{"formula": "beta-silicon nitride", "case": "Mn-for-Si substitution (Mn_{Si}), charge -1, spin 2, about Cs symmetry, nucleus: N with 2 Si at 1.69 Å and 1 Mn at 1.89 Å, 1.89 Å from the atom with the most spin", "xc": "r²SCAN on HSE06 geometries", "remark": "in a test radical the isotropic part was over 25% off the all-electron value", "isotropic ¹⁴N hyperfine coupling a [MHz]": 0.51, "axial ¹⁴N hyperfine coupling b (A∥ = a + 2b) [MHz]": 1.02}
{"formula": "slab model of the orthorhombic Pca21 HfO2 (100) surface (free-standing, 6 cation layers)", "case": "polar axis c, at -1.5% biaxial strain, bare", "xc": "PBEsol on r²SCAN+rVV10 geometries", "remark": "not checked against measurements", "surface energy (mean of both faces, relative to the equally strained crystal) [J/m2]": 1.65, "energy relative to the bulk monoclinic (P21/c) phase without strain [meV per cation]": 501.6, "energy of the equally strained crystal that it was cut from relative to the bulk monoclinic (P21/c) phase without strain [meV per cation]": 80.7, "magnitude of the difference between its faces' vacuum levels [eV]": 0.00}